Simulation summary

DFT-PBEsol gives Hf4TaNb3N4 (space group I4mm) a formation energy of -1.21 eV atom⁻¹.

DFT-HSE06 gives the tetragonal intermetallic TaCu2Al (110) surface (space group #123) (8.1 Å thick film) (remark: doubtful: it includes the strain energy of another functional's geometry) a γ_surf of 1.91 J/m2.

M05-2X predicts that neutral S on the Pt site (S(Pt)) (site 2 of 3) in trigonal Pt3S4Se4Sn (space group #156) (calculated in a cell of 48 atoms) (remark: doubtful) has a calculated widest gap in the density of states around EF of 2.683 eV and a calculated energy of the lowest unoccupied state relative to the highest occupied state of 2.683 eV.

DFT-HSE06 predicts that triclinic cobalt nickel boride (Co5Ni7B4) (space group #1) (remark: doubtful: it includes the strain energy of another functional's geometry) has a formation energy of -0.13 eV atom⁻¹.

DFT (LDA) gives the tetragonal iridium oxide (100) surface (space group #136) (4.5 Å thick film) (remark: doubtful: it includes the strain energy of another functional's geometry) a γ_surf of 2.44 J/m2.

BLYP predicts that a (100)-oriented surface of tetragonal lanthanum copper oxide (La4Cu2O) (space group #139) (12.3 Å thick film) has an electron work function of 1.32 eV.

PET-OMAD-S+D3(BJ) (machine-learned potential) gives rhombohedral Ga2In3P2Sb3 (space group #160) a bulk elastic modulus of 55 GPa.

r2SCAN+SOC predicts that an As substitutional on N (As(N)) (next to 1 Hf, 4 Nb and 1 Ti) in tetragonal hafnium titanium niobium nitride (HfTi2NbN4) (space group #99) (1 in every 16 substituted) has a density of states within about 0.4 eV of the Fermi energy of 0.341 states/eV per atom.

optB86b-vdW gives an In substitutional on Al (In(Al)) (site 7 of 8) in monoclinic Al8As3PSb4 (space group #6) (1 in every 16 substituted) (remark: doubtful: it includes the strain energy of another functional's geometry) a substitution energy E_sub of 0.56 eV.

rVV10 predicts that a Ge substitutional on Se (Ge(Se)) in 2H β-gallium selenide (1 in every 16 substituted) has a substitution energy E_sub of 2.27 eV.

DFT-r2SCAN gives a Ta substitutional on Mn (Ta(Mn)) in rhombohedral intermetallic MnGa4 (space group #166) (1 in every 6 substituted) a density of states within about 0.4 eV of the Fermi energy of 0.210 states/eV per atom, a degree of spin polarisation around EF of 9.58 %, a total spin magnetic moment of the cell of 0.830 μB and a max. atomic spin moment ms of 1.716 μB.

DFT-PBEsol gives Li3LaAg4 (space group C2/m) a density of states within about 0.4 eV of the Fermi energy of 0.443 states/eV per atom.

HISS predicts that a Se substitutional on Cl (Se(Cl)) in trigonal ClEu2H3 (space group #164) (1 in every 4 substituted) has a calculated widest gap in the density of states around EF of 1.268 eV, a calculated energy of the lowest unoccupied state relative to the highest occupied state of 0.429 eV, a total spin magnetic moment of the cell of 55 μB and a max. atomic spin moment ms of 6.796 μB.

DFT-HSE06 predicts that triclinic Ge2O5Sr (space group #2) has a strong optical absorption onset E_onset at 10 μm⁻¹ of 5.459 eV, a reflectivity at 589 nm of 9.710 %, an index of refraction n for 589 nm light of 1.905, an extinction coefficient at 589 nm of 0.000, an index of refraction n for 193 nm light of 2.196 and an extinction coefficient at 193 nm of 0.331.

DFT-HSE06 predicts that a neutral vacancy on the O sublattice (V(O)) (next to 1 Mg and 5 Zn) in monoclinic magnesium zinc oxide (MgZnO2) (space group #10) (32-site supercell, all Δμ = 0 relative to the elemental phases) (remark: doubtful: it includes the strain energy of another functional's geometry) has a formation energy E_f of 4.76 eV.

DFT-r2SCAN gives a Pt substitutional on Ta (Pt(Ta)) in orthorhombic lanthanum tantalate (1 in every 4 substituted) a substitution energy E_sub of 10.13 eV.

MS-PBEl predicts that Ca2YAgSe4 (space group P2/m) has a me* of 0.48 m0.

DFT (LDA) gives a Se substitutional on S (Se(S)) in tetragonal silver thioarsenate (space group #121) (1 in every 32 substituted) (remark: doubtful: it includes the strain energy of another functional's geometry) a substitution energy E_sub of 0.30 eV.

PBEsol+SOC predicts that U4SbPN4 (space group Cmmm) (remark: doubtful: the cells may be in different spin or electronic states, so their differences needn't come from the stated change) has a mixing enthalpy with respect to I4/mmm U2SbN2 and I4/mmm U2PN2 of 28.82 meV atom⁻¹.

DFT-HSE06 gives orthorhombic Pb5S2Se3 (space group #71) a formation energy of -0.59 eV atom⁻¹.

r2SCAN+D3(BJ)-ATM+SOC gives the (001) surface of Sc3Se (space group Cmcm) (12.7 Å film) a γ_surf of 1.68 J/m2.

BLYP predicts that orthorhombic lanthanum titanium boride (LaTi2B2) (space group #69) has a density of states within about 0.4 eV of the Fermi energy of 0.777 states/eV per atom.

optB88-vdW gives hexagonal intermetallic Ce6CoSn2 (space group #189) a density of states within about 0.4 eV of the Fermi energy of 3.817 states/eV per atom.

Experiment gives YScO3 (amorphous) a band gap of 6.0 eV (film). CAM-B3LYP gives perovskite yttrium scandate a calculated widest gap in the density of states around EF of 9.570 eV and a calculated energy of the lowest unoccupied state relative to the highest occupied state of 9.570 eV.

DFT-r2SCAN gives a neutral vacancy on the Ir sublattice (V(Ir)) in tetragonal intermetallic Sc4IrZn3 (space group #123) (32-site supercell, all Δμ = 0 relative to the elemental phases) a formation energy E_f of 3.03 eV.

HISS gives orthorhombic As3In4P (space group #31) a calculated minimum direct energy gap of 0.903 eV.

r2SCAN+rVV10 predicts that a neutral vacancy on the Cd sublattice (V(Cd)) in cubic cadmium palladium oxide (CdPd3O4) (space group #223) (calculated in a cell of 32 atoms) has a density of states within about 0.4 eV of the Fermi energy of 0.258 states/eV per atom.

DFT-r2SCAN predicts that a freestanding sheet of BiSiTe3 has a cell parameter a of 7.335 Å and a thickness between the outermost atoms of 3.975 Å.

HSE12 predicts that the cubic intermetallic Pd2AgSn (110) surface (space group #225) (4.5 Å thick film) (remark: doubtful: it includes the strain energy of another functional's geometry) has a γ_surf of 0.93 J/m2.

DFT-HSE06 predicts that V3CrMoAl (space group I4/mmm) has a formation energy of 0.00 eV atom⁻¹.

DFT-HSE06 gives the (001) surface of BaPt4Si4 (space group I4/m) (4.6 Å film) an electron work function of 4.89 eV.

DFT-PBEsol gives the orthorhombic Se2Te3Zn5 (100) surface (space group #44) (6.3 Å thick film) an ionization potential of 5.39 eV.